DFT results

At the GGA-PBEsol level, an ordered Hf1.5Zr0.5CSn(11-20) slab in P3m1, trigonal (t_film = 6.6 Å) shows a near-Fermi-level density of states (DOS, window half-width ≈ 0.2 eV) of 0.663 states/eV per atom. According to r2SCAN+rVV10, LaScPt2Zn in I-4m2 has a near-Fermi-level density of states (DOS, window half-width ≈ 0.2 eV) of 0.672 states/eV per atom. At the DFT-LDA level, a Sc4FeGa3(110) slab in P4/mmm, tetragonal (t_film = 11.3 Å) shows a near-Fermi-level density of states (DOS, window half-width ≈ 0.2 eV) of 0.841 states/eV per atom. According to r2SCAN meta-GGA, a ZrCuSi2(100) slab in P4/nmm, tetragonal (t_film = 3.7 Å) has a near-Fermi-level density of states (DOS, window half-width ≈ 0.2 eV) of 0.627 states/eV per atom. According to HSE03, a CoNiAs(110) slab in F-43m, cubic (t_film = 9.5 Å) has a near-Fermi-level density of states (DOS, window half-width ≈ 0.2 eV) of 0.410 states/eV per atom. At the r2SCAN meta-GGA level, a TaMnPt2(100) slab in I4/mmm, tetragonal (t_film = 3.9 Å) (remark: doubtful) shows a near-Fermi-level density of states (DOS, window half-width ≈ 0.2 eV) of 0.666 states/eV per atom. At the MS-PBEl level, the (100) surface of SrRu2GeAs in I4mm (4.2 Å film) shows a near-Fermi-level density of states (DOS, window half-width ≈ 0.2 eV) of 1.014 states/eV per atom. At the GGA-PBEsol level, a Mo3GeSi5(010) slab in Imm2, orthorhombic (t_film = 19.3 Å) shows a near-Fermi-level density of states (DOS, window half-width ≈ 0.2 eV) of 0.342 states/eV per atom. According to DFT-LDA, the (101) surface of TaWSi4 in P4/mmm (12.0 Å film) has a near-Fermi-level density of states (DOS, window half-width ≈ 0.2 eV) of 0.443 states/eV per atom. According to r2SCAN+rVV10, a ZrNiCuSi2(100) slab in I-4m2, tetragonal (t_film = 5.6 Å) has a near-Fermi-level density of states (DOS, window half-width ≈ 0.2 eV) of 0.881 states/eV per atom. At the HSE06 hybrid DFT level, a RhAg3Zn4(110) slab in P4/mmm, tetragonal (t_film = 4.3 Å) (remark: doubtful) shows a near-Fermi-level density of states (DOS, window half-width ≈ 0.2 eV) of 0.230 states/eV per atom. At the GGA-PBEsol level, a MnCo8(001) slab in I4/mmm, tetragonal (t_film = 3.5 Å) (remark: doubtful) shows a near-Fermi-level density of states (DOS, window half-width ≈ 0.2 eV) of 1.132 states/eV per atom. At the HSE06 hybrid DFT level, a BaRh2Zn2(100) slab in I4/mmm, tetragonal (t_film = 6.7 Å) shows a near-Fermi-level density of states (DOS, window half-width ≈ 0.2 eV) of 0.343 states/eV per atom. At the AM05 level, TaCrAlC in P6_3mc, hexagonal shows a near-Fermi-level density of states (DOS, window half-width ≈ 0.2 eV) of 0.562 states/eV per atom. According to DFT-LDA, a Hf3Pd2NiGaAl2(010) slab in Amm2, orthorhombic (t_film = 18.2 Å) has a near-Fermi-level density of states (DOS, window half-width ≈ 0.2 eV) of 0.540 states/eV per atom. According to OFR2, Ta2NbCN2 in P3m1, trigonal has a near-Fermi-level density of states (DOS, window half-width ≈ 0.2 eV) of 0.420 states/eV per atom. According to vdW-DF3-opt2, a Zr2InN(11-20) slab in R-3m, rhombohedral (t_film = 9.8 Å) has a near-Fermi-level density of states (DOS, window half-width ≈ 0.2 eV) of 0.457 states/eV per atom. At the r2SCAN meta-GGA level, an AuIn8Bi2(100) slab in C2/m, monoclinic (t_film = 8.5 Å) shows a near-Fermi-level density of states (DOS, window half-width ≈ 0.2 eV) of 0.485 states/eV per atom. According to vdW-DF-cx, a CaLa3Pt2(110) slab in Pmc2_1, orthorhombic (t_film = 8.6 Å) has a near-Fermi-level density of states (DOS, window half-width ≈ 0.2 eV) of 1.016 states/eV per atom. According to DFT-LDA, a CaRhSb2(100) slab in P4/nmm, tetragonal (t_film = 10.8 Å) (remark: doubtful) has a near-Fermi-level density of states (DOS, window half-width ≈ 0.2 eV) of 0.508 states/eV per atom. At the HSE06 hybrid DFT level, a Cr2Hf2C3(001) slab in C2/m, monoclinic (t_film = 4.8 Å) shows a near-Fermi-level density of states (DOS, window half-width ≈ 0.2 eV) of 0.361 states/eV per atom, a degree of spin polarisation around E_F of -13.70 % and a largest on-site spin moment of 1.896 μ_B. According to SG4, a (001)-oriented film of Ca4LaSe5 (film thickness ~15 Å, {100}-oriented with respect to the parent cubic axes, Mg in place of the outermost Ca) has a near-Fermi-level density of states (DOS, window half-width ≈ 0.2 eV) of 0.207 states/eV per atom. At the r2SCAN meta-GGA level, a MgNi(10-10) slab in P6_3/mmc, hexagonal (t_film = 12.9 Å) shows a near-Fermi-level density of states (DOS, window half-width ≈ 0.2 eV) of 0.605 states/eV per atom. At the DFT-LDA level, ZrPtSe2Te2 in Cm, monoclinic shows a near-Fermi-level density of states (DOS, window half-width ≈ 0.2 eV) of 0.247 states/eV per atom.